r²SCAN+D3(BJ) gives PtOF2 (space group Pca2_1) an effective mass of electrons of 2.01 m₀.
HSE06 gives the (100) surface plane of Sr2MgIn2 (space group P4/mbm) (d_slab = 15.8 Å) a theoretical bandgap of 0.00 eV.
r²SCAN+SOC predicts that the (10-10) surface plane of Ga5AlN3As3 (space group P31m) (d_slab = 10.7 Å) has an E_vac − E_CBM of 4.32 eV.
r²SCAN-L predicts that Ba3In2Ge4 (space group C2/m) has a D(E) averaged from about 0.2 eV below to about 0.2 eV above EF of 0.108 states/eV per atom.
GGA-PBEsol predicts that In3GaSc2P6 (space group C222) has a strong-absorption onset (α = 10 μm⁻¹) of 2.106 eV, a reflectance at 589 nm of 41.52 %, a n at 589 nm of 4.574, an imaginary refractive index (589 nm) of 0.463, a n at 193 nm of 1.560 and an imaginary refractive index (193 nm) of 2.066.
HSE06 gives a neutral Ge vacancy defect (site 3 of 8) in ordered Sn0.2Ge0.8 (space group Cm) (calculated in a cell of 30 atoms) (remark: doubtful: a label or description may not fit the structure that was computed) a D(E) averaged from about 0.4 eV below to about 0.4 eV above EF of 0.180 states/eV per atom.
r²SCAN predicts that the (101) surface of Pt5Zn4Ga (space group P4/mmm) (5.6 Å film) has a D(E) averaged from about 0.2 eV below to about 0.2 eV above EF of 0.275 states/eV per atom.
r²SCAN+SOC predicts that the (100) surface plane of MgY2S3 (space group I4/mmm) (d_slab = 7.6 Å) (remark: doubtful: it includes the strain energy of another functional's geometry) has a surface energy σ of 1.10 J/m2.
LDA predicts that a Sb-for-Se substitution in MgCd2S2Se (space group Imm2) (1 out of 5) has a total spin moment ms of the cell of 0.987 μ_B and a largest atomic spin magnetic moment of 0.206 μ_B.
optPBE-vdW predicts that a neutral Zr vacancy defect (4-fold site) in Zr2TiN2 (space group C2/m) (calculated in a cell of 30 atoms) has a D(E) averaged from about 0.4 eV below to about 0.4 eV above EF of 0.482 states/eV per atom.
r²SCAN predicts that a (100) thin film of VPd2 (ca. 12 Å thick, outermost palladium exchanged for nickel) has a vacuum work function of 4.41 eV.
LDA gives Mo substituting for Ru in Ru2ZnO6 (space group P42/mnm) (1 in 8) (remark: doubtful: it includes the strain energy of another functional's geometry) an energy of substitution of -3.49 eV.
HSE06 predicts that Ag2SiSe3 (space group P2_1/c) has a theoretical max. energy gap near EF of 1.719 eV and a theoretical energy gap between occupied and unoccupied states of 1.719 eV.
r²SCAN+D3(BJ) gives ordered TaSe2.25S0.75 (space group Pm) a theoretical bandgap of 0.00 eV.
r²SCAN gives a Zr-for-Ta substitution (4-fold site) in Ta5B2Ge (space group Fmmm) (1 out of 20) a D(E) averaged from about 0.4 eV below to about 0.4 eV above EF of 0.358 states/eV per atom.
HSE06 predicts that the (001) surface plane of Y2HfO5 (space group Cmcm) (d_slab = 16.1 Å) has a theoretical bandgap of 4.21 eV.